First-principles data

formula	symmetry	case	theory	result
GaNdTe2	R-3m	temperature: 300, mass of: Ga, mass: 2.0	Boltzmann equation in r2SCAN+rVV10, with Ga's mass set to 2	mean width of the phonons, as a share of their frequency, at 300 K by the Boltzmann equation in r2SCAN, with one element's mass changed 5.44 %; share of the lattice thermal conductivity that is tunnelling between modes at 300 K by the Boltzmann equation in r2SCAN, with one element's mass changed 3.89 %; share of the heat-carrying phonons' scattering that is by four-phonon collisions at 300 K by the Boltzmann equation in r2SCAN, with one element's mass changed 10.6 %; free path beyond which half of the heat is carried at 300 K by the Boltzmann equation in r2SCAN, with one element's mass changed 25.5 nm
MgTiB2O6	R-3	-	HSE06	computed least direct gap 4.69 eV
Mg3TeO6	R-3	(11-20) surface	r2SCAN+rVV10	ionization energy 5.8 eV
Na3Tl4	R-3m	-	r2SCAN	formation energy -0.2 eV/atom
Ti6GeC4As	P-6m2	-	anisotropic Eliashberg theory in r2SCAN	superconducting temperature by anisotropic Eliashberg theory in r2SCAN, with any correction for spin-orbit coupling 0.2 K
Zr5Ge2Te4	R-3m	-	PBEsol	phonon-limited resistivity at 300 K along the best direction 81.15 μΩ cm; ratio of the highest to the lowest resistivity by direction 1.19; phonon-limited resistivity at 77 K by Ziman's formula 13.77 μΩ cm; rise of the phonon-limited resistivity with temperature at 300 K 0.361 % per K; Drude lifetime of the electrons at 300 K 10.0 fs; plasma energy in PBEsol 2.39 eV
AuZnCuSiTe4	I-4	-	HSE06	computed least direct gap 0.76 eV; computed band gap with spin-orbit coupling 0.53 eV
antiperovskite TlEr3C	Pm-3m	-	r2SCAN	shear modulus 77 GPa; Young's modulus 179 GPa